crystal	space group	case	method	result
monoclinic ordered SrCaMgAs1.5P0.5	#8	-	GGA-PBEsol	electron band mass 0.32 m0
GeSi2	P-3m1	+3% biaxial strain in the (0001) plane	LDA	theoretical direct gap E_g,dir 0.422 eV
CsBaBr3	Pnma	-	r2SCAN+rVV10+SOC	formation energy per atom -2.5 eV per atom
tetragonal CuTl2PSe2	#119	-	PET-OMat-S (machine-learned potential)	elastic constant C44 29.39 GPa; polycrystalline Poisson's ratio ν (Hill average) 0.308; polycrystalline longitudinal sound velocity 3.307 km s⁻¹; polycrystalline transverse sound velocity 1.742 km s⁻¹; elastic Debye temperature θ_D 192.7 K
hexagonal Zr4GaSnN2	#187	-	r2SCAN+SOC	electronic density of states near the Fermi level (within about 0.2 eV) 0.432 states/eV per atom
CdZn3S4	P-43m	-	GGA-PBEsol	softest optical mode frequency at q = 0 (negative if unstable) 69.10 cm⁻¹; average lattice thermal conductivity at 300 K 16.12 W/m-K; orientation-averaged phonon thermal conductivity at 300 K for isotopically pure material 17.22 W/m-K
Pd2Si	Fm-3m	-	PBEsol+DMFT	largest long-lived d-shell local moment in the paramagnetic state 0.025 μ_B; largest instantaneous d-shell magnetic moment 0.755 μ_B; quasiparticle mass enhancement 1.021
matlockite-type SrFBr	P4/nmm	-	HSE	theoretical direct gap E_g,dir 6.405 eV